[optB88-vdW//rev-vdW-DF2] the reaction RuCl4* → RuCl3* + Cl* on Ru(0001) precovered with 4.9 C2H5 per nm², 1.02 nm² cell (remark: the same calculation in rev-vdW-DF2 missed its lab check on clean surfaces' barriers; the layer rearranges into a higher form than its reference, and a lower one may exist; the layer has a lower arrangement that the search missed; the barrier may be too high, as the path starts above the reactants' lowest state; the search may have missed a lower arrangement of the layer): activation barrier relative to the adsorbed reactant = 0.93 eV
[r2SCAN+rVV10//rev-vdW-DF2] SiCl4(ads) → SiCl3(ads) + Cl(ads) over F-precovered (12.3 per nm²) Ru/Si-terminated RuSi(110) of the CsCl type, cell cross-section 0.97 nm^2 (remark: the same calculation in rev-vdW-DF2 missed its lab check on clean surfaces' barriers; the surface itself rearranges; the layer rearranges into a lower form than its reference; an adsorbed state may be short-lived; the layer has a lower arrangement that the search missed; counts from the reactant's rearranged layer; the top may be too high, as its layer is in a higher form than the reactant's; may include a further rebuilding of the surface; only an estimate, as no saddle converged; DFT didn't follow the whole path): activation barrier relative to the adsorbed reactant = 3.02 eV
[RPBE//rev-vdW-DF2] reaction TiCpCl3* → TiCl3* + (Cp)* on Si/Ti-terminated C54-TiSi2(131) (axes a < b < c) (remark: it probably has a faster way to split; DFT didn't follow the whole path): activation barrier relative to the adsorbed reactant = 1.23 eV, saddle-point energy with respect to the gaseous reactant = 0.29 eV
[RPBE//rev-vdW-DF2] reaction Ru(acac)2* → Ru(acac)* + acac* on Al-terminated RuAl(100) precovered with 7.4 Al per nm², 1.61 nm² cell, acac: acetylacetonate: activation barrier relative to the adsorbed reactant = 0.14 eV
[optB88-vdW//rev-vdW-DF2] the reaction Si3H8* → SiH3SiH2* + SiH3* on Co/Si-terminated CoSi(100) precovered with 1.9 (EtCp) per nm², 1.56 nm² cell (remark: the same calculation in rev-vdW-DF2 missed its lab check on clean surfaces' barriers; it may split as it lands): activation barrier relative to the adsorbed reactant = 0.39 eV
[optB88-vdW//rev-vdW-DF2] the reaction HCOOH* → COOH* + H* on Pt(111) (remark: the same calculation in rev-vdW-DF2 missed its lab check): activation barrier relative to the adsorbed reactant = 0.75 eV, saddle-point energy with respect to the gaseous reactant = 0.10 eV
[r2SCAN+rVV10//rev-vdW-DF2] dissociation of adsorbed MoOCl4 into adsorbed MoCl4 and O on Zn-precovered Mo(110) (14.3 Zn atoms per nm²), cell cross-section 1.12 nm^2 (remark: the same calculation in rev-vdW-DF2 missed its lab check on clean surfaces' barriers; only an estimate, as no saddle converged): activation barrier relative to the adsorbed reactant = 1.25 eV, saddle-point energy with respect to the gaseous reactant = -1.93 eV
[optB88-vdW//rev-vdW-DF2] RhO(chd)* to Rh(chd)* + O* conversion on the (100) surface of rhodium, chd: 1,3-cyclohexadiene (remark: the same calculation in rev-vdW-DF2 missed its lab check): activation barrier relative to the adsorbed reactant = 0.21 eV
[rev-vdW-DF2] elementary step SiH2I2* → SiHI2* + H* on CoSi2(111) (Si termination) with acac pre-adsorbed at 3.4 per nm², 1.49 nm² cell, acac: acetylacetonate (remark: this method missed its lab check on clean surfaces' barriers; the surface itself rearranges; the layer rearranges into a lower form than its reference; the layer has a lower arrangement that the search missed; counts from the reactant's rearranged layer; the top may be too high, as its layer is in a higher form than the reactant's): activation barrier relative to the adsorbed reactant = 1.26 eV
[rev-vdW-DF2] dissociation of surface-bound cyclo[C(CH2CH3)CH2CH2CH2CH2] into cyclo[C(CH2CH3)CH2CH2CH2CH]* and H* on NiAl(100) terminated by Al (remark: this method missed its lab check): activation barrier relative to the adsorbed reactant = 0.99 eV
[rev-vdW-DF2] dissociation of adsorbed Al(CH3)2Cl into adsorbed Al(CH3)2 and Cl on CH2CHCH2-precovered Al/Ir-terminated IrAl(110) (2.9 CH2CHCH2/nm²), cell cross-section 1.02 nm^2 (remark: this method missed its lab check on clean surfaces' barriers; the layer rearranges into a higher form than its reference, and a lower one may exist): activation barrier relative to the adsorbed reactant = 1.25 eV, saddle-point energy with respect to the gaseous reactant = -0.51 eV
[optB88-vdW//rev-vdW-DF2] reaction Al(C2H5)(hfac)* → Al(hfac)* + C2H5* on Al/Cu-terminated η2-CuAl(001) (axes b < c < a), hfac: hexafluoroacetylacetonate (remark: the same calculation in rev-vdW-DF2 missed its lab check): activation barrier relative to the adsorbed reactant = 1.61 eV
[RPBE//rev-vdW-DF2] the reaction Cu(acac)2* → Cu(acac)* + acac* on Al-terminated θ-CuAl2(001) precovered with 5.5 C2H5 per nm², 1.83 nm² cell, acac: acetylacetonate (remark: the surface itself rearranges; the layer rearranges into a higher form than its reference, and a lower one may exist; an adsorbed state may be short-lived; it may split as it lands; the reactant is unbound in this method, so this means little; the top lies below the separated reactants or products): activation barrier relative to the adsorbed reactant = -0.53 eV
[r2SCAN+rVV10//rev-vdW-DF2] surface reaction CH3Cl_ads → CH3_ads + Cl_ads on HfN(100), Hf/N termination (remark: the same calculation in rev-vdW-DF2 missed its lab check): activation barrier relative to the adsorbed reactant = 0.03 eV, saddle-point energy with respect to the gaseous reactant = -0.66 eV
[r2SCAN+rVV10//rev-vdW-DF2] Si3H8* → SiH3SiHSiH3* + H* on the Si-terminated tetragonal MoSi2(112) surface with 4.0 N(CH3)2/nm² preadsorbed, cell cross-section 1.24 nm^2 (remark: the same calculation in rev-vdW-DF2 missed its lab check on clean surfaces' barriers): activation barrier relative to the adsorbed reactant = 1.15 eV, activation barrier for the back reaction starting from separately adsorbed products = 1.30 eV, saddle-point energy with respect to the gaseous reactant = 0.68 eV, TS energy shift, covered minus clean surface, gas-referenced = 0.87 eV
[optB88-vdW//rev-vdW-DF2] reaction Si2H6* → 2 SiH3* on Ni/Si-terminated NiSi(111) precovered with 1.9 acac per nm², 1.54 nm² cell, acac: acetylacetonate (remark: the same calculation in rev-vdW-DF2 missed its lab check on clean surfaces' barriers; the path may rise further; only an estimate, as no saddle converged): activation barrier relative to the adsorbed reactant = 0.62 eV, activation barrier for the back reaction starting from separately adsorbed products = 1.73 eV, saddle-point energy with respect to the gaseous reactant = 0.03 eV
[optB88-vdW//rev-vdW-DF2] H abstraction from adsorbed AlH2(N(CH3)3), giving AlH(N(CH3)3)* + H*, on Al-terminated Ni2Al3(10-11) (remark: the same calculation in rev-vdW-DF2 missed its lab check): activation barrier relative to the adsorbed reactant = 0.37 eV
[RPBE//rev-vdW-DF2] decomposition of adsorbed CHCCCHCCO to adsorbed CHCCCHC and adsorbed CO on the Ir(100) surface: activation barrier relative to the adsorbed reactant = 0.58 eV
[rev-vdW-DF2] SiF2N(CH3)2_ad → N(CH3)2_ad + SiF2_ad on ZrSi2(021) (Si-term., c < a < b) (remark: this method missed its lab check): activation barrier relative to the adsorbed reactant = 0.67 eV
[optB88-vdW//rev-vdW-DF2] reaction NiCp(NO)* → Ni(cyclo[CCHCHCHCH])(NO)* + H* on Ni-terminated δ-Ni2Si(100) (axes b < a < c) precovered with 5.7 CH3 per nm², cell cross-section 1.05 nm^2 (remark: the same calculation in rev-vdW-DF2 missed its lab check on clean surfaces' barriers; the layer rearranges into a higher form than its reference, and a lower one may exist): activation barrier relative to the adsorbed reactant = 1.48 eV, saddle-point energy with respect to the gaseous reactant = -0.25 eV
[optB88-vdW//rev-vdW-DF2] MoO2Br2(ads) → MoOBr2(ads) + O(ads) on Si-terminated Mo3Si(110), N(CH3)2-precovered at 3.7 nm⁻², cell cross-section 1.35 nm^2 (remark: the same calculation in rev-vdW-DF2 missed its lab check on clean surfaces' barriers; the layer rearranges into a higher form than its reference, and a lower one may exist; the search may have missed a lower arrangement of the layer): activation barrier relative to the adsorbed reactant = 0.54 eV, saddle-point energy with respect to the gaseous reactant = -2.08 eV, TS energy shift, covered minus clean surface, gas-referenced = 0.50 eV
[rev-vdW-DF2] the reaction Hf(CH3O)(CH3)* → Hf(CH3)* + CH3O* on Si-terminated HfSi(210) (axes b < c < a) (remark: this method missed its lab check): activation barrier relative to the adsorbed reactant = 1.56 eV
[rev-vdW-DF2] surface reaction SiH2Cl2* ⟶ SiHCl2* + H* over Si-terminated MnP-type RhSi (011) (b < a < c) bearing 12.6 Si per nm² of precoverage, cell cross-section 1.58 nm^2 (remark: this method missed its lab check on clean surfaces' barriers; the search may have missed a lower arrangement of the layer): activation barrier relative to the adsorbed reactant = 0.45 eV, activation barrier for the back reaction starting from separately adsorbed products = 1.20 eV, saddle-point energy with respect to the gaseous reactant = 0.03 eV
[RPBE//rev-vdW-DF2] the reaction Zr(cyclo[C(CH3)CHCCHCH])(MeCp)* → Zr(MeCp)* + cyclo[C(CH3)CHCCHCH]* on Al-terminated D023-ZrAl3(110) (remark: an adsorbate's ring lies on the surface, and has nearly left its metal; the saddle has no imaginary mode on a rigid slab; the barrier may be too low, as DFT didn't follow the whole path; DFT didn't follow the whole path): activation barrier relative to the adsorbed reactant = 0.90 eV